Computed values

formula; space group; method; volume [Å3/atom]
potassium chromium telluride KCr₂Te₄; R3̄m; r2SCAN+rVV10; 27.6